DFT results

crystal & space group & method & compression modulus [GPa] \\
\hline
IBr3Cl4 & Pm, no. 6 & HSE06+D3(BJ) & 8 \\
HgSr3F8 & Pm-3m, no. 221 & PET-OMAD-S (machine-learned potential) & 79 \\
Al3Hg3S3I2Br & P31m, no. 157 & PET-OMat-S+D3(BJ) (machine-learned potential) & 19 \\
Cd3Sn2S2Te3 & R-3m, no. 166 & PBEsol & 59 \\
Au2Ag2Sr & I4/mmm, no. 139 & PET-MAD-S 1.6 (machine-learned potential) & 66 \\
MgBeSe2 & P-4m2, no. 115 & MACE-MPA-0 (machine-learned potential) & 58 \\
CuLiS & P-6m2, no. 187 & LDA & 67 \\
CuInAl3GaO8 & R3m & PBEsol & 184 \\
ZrIr2Pd & P4/mmm & HSE06 & 261 \\
TaLaSrBaO6 & R3, no. 146 & PBEsol & 127 \\
Cu2ZnSnS2Se2 & C2 & PBEsol & 73 \\
InYO2 & R-3m & PBEsol & 111 \\